First-principles data

crystal	system	functional	remark	result
gas-phase reaction SnH3(NH2) → SnH3 + NH2	-	a collision-limit estimate on CCSD(T)//PBE0-D3(BJ)	not checked against measurements	log10 of an upper bound on the high-pressure rate constant in s⁻¹ at 200 °C -16.6; log10 of an upper bound on the high-pressure rate constant in s⁻¹ at 300 °C -10.6; log10 of an upper bound on the high-pressure rate constant in s⁻¹ at 400 °C -6.5
the gas-phase reaction HfCl3(OEt) → HfCl2(OEt) + Cl	-	a collision-limit estimate on PBE0-D3(BJ)	not checked against measurements	log10 of an upper bound on the high-pressure rate constant in s⁻¹ at 200 °C -38.2; log10 of an upper bound on the high-pressure rate constant in s⁻¹ at 300 °C -28.5; log10 of an upper bound on the high-pressure rate constant in s⁻¹ at 400 °C -21.7
gas-phase reaction Ti(OMe)3(OtBu) → Ti(OMe)3 + OtBu	-	a collision-limit estimate on ωB97M(2)//PBE0-D3(BJ)	not checked against measurements	log10 of an upper bound on the high-pressure rate constant in s⁻¹ at 200 °C -23.7; log10 of an upper bound on the high-pressure rate constant in s⁻¹ at 300 °C -15.8; log10 of an upper bound on the high-pressure rate constant in s⁻¹ at 400 °C -10.2
gas-phase reaction Ni(PF3)3 → Ni(PF3)2 + PF3	-	a collision-limit estimate on r2SCAN-D4//PBE0-D3(BJ)	not checked against measurements	log10 of an upper bound on the high-pressure rate constant in s⁻¹ at 200 °C -1.0; log10 of an upper bound on the high-pressure rate constant in s⁻¹ at 300 °C 2.3; log10 of an upper bound on the high-pressure rate constant in s⁻¹ at 400 °C 4.6
gas-phase reaction Ga(dmap) → Ga + dmap	dmap: 1-dimethylamino-2-propoxo	a collision-limit estimate on ωB97M(2)//PBE0-D3(BJ)	not checked against measurements	log10 of an upper bound on the high-pressure rate constant in s⁻¹ at 200 °C -31.5; log10 of an upper bound on the high-pressure rate constant in s⁻¹ at 300 °C -23.0; log10 of an upper bound on the high-pressure rate constant in s⁻¹ at 400 °C -17.0
gas-phase reaction PMe2(tBu) → PMe2 + tBu	-	a collision-limit estimate on r2SCAN-D4//PBE0-D3(BJ)	not checked against measurements	log10 of an upper bound on the high-pressure rate constant in s⁻¹ at 200 °C -5.9; log10 of an upper bound on the high-pressure rate constant in s⁻¹ at 300 °C -1.3; log10 of an upper bound on the high-pressure rate constant in s⁻¹ at 400 °C 1.9
gas-phase reaction SiMe2 → SiMe + Me	-	a collision-limit estimate on CCSD(T)//PBE0-D3(BJ)	not checked against measurements	log10 of an upper bound on the high-pressure rate constant in s⁻¹ at 200 °C -16.3; log10 of an upper bound on the high-pressure rate constant in s⁻¹ at 300 °C -10.4; log10 of an upper bound on the high-pressure rate constant in s⁻¹ at 400 °C -6.3
gas-phase reaction InH2(SiH3) → InH(SiH3) + H	-	a collision-limit estimate on r2SCAN-D4//PBE0-D3(BJ)	not checked against measurements	log10 of an upper bound on the high-pressure rate constant in s⁻¹ at 200 °C -15.3; log10 of an upper bound on the high-pressure rate constant in s⁻¹ at 300 °C -9.9; log10 of an upper bound on the high-pressure rate constant in s⁻¹ at 400 °C -6.0
gas-phase reaction NbCl4I → NbCl4 + I	-	a collision-limit estimate on ωB97M-V//PBE0-D3(BJ)	not checked against measurements; unsure, as CCSD(T) disagrees	log10 of an upper bound on the high-pressure rate constant in s⁻¹ at 200 °C 4.5; log10 of an upper bound on the high-pressure rate constant in s⁻¹ at 300 °C 6.6; log10 of an upper bound on the high-pressure rate constant in s⁻¹ at 400 °C 8.1
gas-phase reaction WBr3 → WBr2 + Br	-	a collision-limit estimate on PBE0-D3(BJ)	not checked against measurements; a ground state's spin is unsure	log10 of an upper bound on the high-pressure rate constant in s⁻¹ at 200 °C -23.1; log10 of an upper bound on the high-pressure rate constant in s⁻¹ at 300 °C -16.1; log10 of an upper bound on the high-pressure rate constant in s⁻¹ at 400 °C -11.2
gas-phase reaction InMe3(py) → InMe3 + pyridine	py: pyridine	a collision-limit estimate on ωB97M(2)//PBE0-D3(BJ)	not checked against measurements	log10 of an upper bound on the high-pressure rate constant in s⁻¹ at 200 °C 9.7; log10 of an upper bound on the high-pressure rate constant in s⁻¹ at 300 °C 11.1; log10 of an upper bound on the high-pressure rate constant in s⁻¹ at 400 °C 12.1
gas-phase reaction NBr → N + Br	-	a collision-limit estimate on ωB97M-V//PBE0-D3(BJ)	not checked against measurements	log10 of an upper bound on the high-pressure rate constant in s⁻¹ at 200 °C -7.8; log10 of an upper bound on the high-pressure rate constant in s⁻¹ at 300 °C -3.9; log10 of an upper bound on the high-pressure rate constant in s⁻¹ at 400 °C -1.1
the gas-phase reaction [AlMe2(OMe)]2 → 2 AlMe2(OMe)	-	a collision-limit estimate on ωB97M(2)//PBE0-D3(BJ)	not checked against measurements	log10 of an upper bound on the high-pressure rate constant in s⁻¹ at 200 °C -6.3; log10 of an upper bound on the high-pressure rate constant in s⁻¹ at 300 °C -1.7; log10 of an upper bound on the high-pressure rate constant in s⁻¹ at 400 °C 1.5
gas-phase reaction Si(SiMe3)(NMe2)3 → Si(NMe2)3 + SiMe3	-	a collision-limit estimate on PBE0-D3(BJ)	not checked against measurements	log10 of an upper bound on the high-pressure rate constant in s⁻¹ at 200 °C -14.6; log10 of an upper bound on the high-pressure rate constant in s⁻¹ at 300 °C -8.5; log10 of an upper bound on the high-pressure rate constant in s⁻¹ at 400 °C -4.3
gas-phase reaction AlH3(NMe3) → AlH2(NMe3) + H	-	a collision-limit estimate on PBE0-D3(BJ)	not checked against measurements	log10 of an upper bound on the high-pressure rate constant in s⁻¹ at 200 °C -21.4; log10 of an upper bound on the high-pressure rate constant in s⁻¹ at 300 °C -14.6; log10 of an upper bound on the high-pressure rate constant in s⁻¹ at 400 °C -9.9
gas-phase reaction GeCl3I → GeCl2I + Cl	-	a collision-limit estimate on ωB97M(2)//PBE0-D3(BJ)	not checked against measurements	log10 of an upper bound on the high-pressure rate constant in s⁻¹ at 200 °C -22.4; log10 of an upper bound on the high-pressure rate constant in s⁻¹ at 300 °C -15.4; log10 of an upper bound on the high-pressure rate constant in s⁻¹ at 400 °C -10.5
gas-phase reaction TiF(NMe2)3 → Ti(NMe2)3 + F	-	a collision-limit estimate on CCSD(T)//PBE0-D3(BJ)	not checked against measurements	log10 of an upper bound on the high-pressure rate constant in s⁻¹ at 200 °C -51.6; log10 of an upper bound on the high-pressure rate constant in s⁻¹ at 300 °C -39.6; log10 of an upper bound on the high-pressure rate constant in s⁻¹ at 400 °C -31.2
gas-phase reaction GeMe2(OMe)2 → GeMe(OMe)2 + Me	-	a collision-limit estimate on PBE0-D3(BJ)	not checked against measurements	log10 of an upper bound on the high-pressure rate constant in s⁻¹ at 200 °C -17.2; log10 of an upper bound on the high-pressure rate constant in s⁻¹ at 300 °C -10.9; log10 of an upper bound on the high-pressure rate constant in s⁻¹ at 400 °C -6.5
the gas-phase reaction GaMe2(tBu) → GaMe2 + tBu	-	a collision-limit estimate on ωB97M(2)//PBE0-D3(BJ)	not checked against measurements	log10 of an upper bound on the high-pressure rate constant in s⁻¹ at 200 °C -11.3; log10 of an upper bound on the high-pressure rate constant in s⁻¹ at 300 °C -6.0; log10 of an upper bound on the high-pressure rate constant in s⁻¹ at 400 °C -2.3
gas-phase reaction GeH2(SMe2) → GeH2 + Me2S	-	a collision-limit estimate on PBE0-D3(BJ)	not checked against measurements	log10 of an upper bound on the high-pressure rate constant in s⁻¹ at 200 °C 5.1; log10 of an upper bound on the high-pressure rate constant in s⁻¹ at 300 °C 7.1; log10 of an upper bound on the high-pressure rate constant in s⁻¹ at 400 °C 8.5
gas-phase reaction WOF4(NH3) → WOF4 + NH3	-	a collision-limit estimate on r2SCAN-D4//PBE0-D3(BJ)	not checked against measurements	log10 of an upper bound on the high-pressure rate constant in s⁻¹ at 200 °C 6.3; log10 of an upper bound on the high-pressure rate constant in s⁻¹ at 300 °C 8.2; log10 of an upper bound on the high-pressure rate constant in s⁻¹ at 400 °C 9.5
gas-phase reaction Hf(NMe2)4(py) → Hf(NMe2)4 + pyridine	py: pyridine	a collision-limit estimate on r2SCAN-D4//PBE0-D3(BJ)	not checked against measurements; at the collision or kT/h limit	log10 of an upper bound on the high-pressure rate constant in s⁻¹ at 200 °C 13.0
gas-phase reaction PbF3 → PbF2 + F	-	a collision-limit estimate on r2SCAN-D4//PBE0-D3(BJ)	not checked against measurements	log10 of an upper bound on the high-pressure rate constant in s⁻¹ at 200 °C -2.4; log10 of an upper bound on the high-pressure rate constant in s⁻¹ at 300 °C 0.8; log10 of an upper bound on the high-pressure rate constant in s⁻¹ at 400 °C 3.1
gas-phase reaction [CoBr2]2 → 2 CoBr2	-	a collision-limit estimate on r2SCAN-D4//PBE0-D3(BJ)	not checked against measurements; a ground state's spin is unsure	log10 of an upper bound on the high-pressure rate constant in s⁻¹ at 200 °C 3.6; log10 of an upper bound on the high-pressure rate constant in s⁻¹ at 300 °C 6.0; log10 of an upper bound on the high-pressure rate constant in s⁻¹ at 400 °C 7.8
gas-phase reaction GaCl(OH)2 → Ga(OH)2 + Cl	-	a collision-limit estimate on PBE0-D3(BJ)	not checked against measurements	log10 of an upper bound on the high-pressure rate constant in s⁻¹ at 200 °C -28.5; log10 of an upper bound on the high-pressure rate constant in s⁻¹ at 300 °C -20.6; log10 of an upper bound on the high-pressure rate constant in s⁻¹ at 400 °C -15.1
gas-phase reaction [ZnCl(OtBu)]2 → 2 ZnCl(OtBu)	-	a collision-limit estimate on r2SCAN-D4//PBE0-D3(BJ)	not checked against measurements	log10 of an upper bound on the high-pressure rate constant in s⁻¹ at 200 °C -2.2; log10 of an upper bound on the high-pressure rate constant in s⁻¹ at 300 °C 1.6; log10 of an upper bound on the high-pressure rate constant in s⁻¹ at 400 °C 4.3
the gas-phase reaction [MoCl5]2 → 2 MoCl5	-	a collision-limit estimate on ωB97M(2)//PBE0-D3(BJ)	not checked against measurements; a ground state's spin is unsure	log10 of an upper bound on the high-pressure rate constant in s⁻¹ at 200 °C 11.3; log10 of an upper bound on the high-pressure rate constant in s⁻¹ at 300 °C 12.8
gas-phase reaction Hf(SiH3)Cl3 → HfCl3 + SiH3	-	a collision-limit estimate on CCSD(T)//PBE0-D3(BJ)	not checked against measurements	log10 of an upper bound on the high-pressure rate constant in s⁻¹ at 200 °C -10.2; log10 of an upper bound on the high-pressure rate constant in s⁻¹ at 300 °C -5.3; log10 of an upper bound on the high-pressure rate constant in s⁻¹ at 400 °C -1.8
gas-phase reaction Zr(NH2)(NMe2)3 → Zr(NMe2)3 + NH2	-	a collision-limit estimate on ωB97M-V//PBE0-D3(BJ)	not checked against measurements	log10 of an upper bound on the high-pressure rate constant in s⁻¹ at 200 °C -29.2; log10 of an upper bound on the high-pressure rate constant in s⁻¹ at 300 °C -21.1; log10 of an upper bound on the high-pressure rate constant in s⁻¹ at 400 °C -15.5
the gas-phase reaction SiHF3 → SiF3 + H	-	a collision-limit estimate on r2SCAN-D4//PBE0-D3(BJ)	not checked against measurements	log10 of an upper bound on the high-pressure rate constant in s⁻¹ at 200 °C -27.1; log10 of an upper bound on the high-pressure rate constant in s⁻¹ at 300 °C -19.4; log10 of an upper bound on the high-pressure rate constant in s⁻¹ at 400 °C -14.0
the gas-phase reaction ZnMe(OMe) → Zn(OMe) + Me	-	a collision-limit estimate on ωB97M-V//PBE0-D3(BJ)	not checked against measurements	log10 of an upper bound on the high-pressure rate constant in s⁻¹ at 200 °C -17.4; log10 of an upper bound on the high-pressure rate constant in s⁻¹ at 300 °C -11.2; log10 of an upper bound on the high-pressure rate constant in s⁻¹ at 400 °C -6.9
gas-phase reaction GaCl2(NCO) → GaCl2 + NCO	-	a collision-limit estimate on PBE0-D3(BJ)	not checked against measurements	log10 of an upper bound on the high-pressure rate constant in s⁻¹ at 200 °C -24.9; log10 of an upper bound on the high-pressure rate constant in s⁻¹ at 300 °C -17.3; log10 of an upper bound on the high-pressure rate constant in s⁻¹ at 400 °C -12.0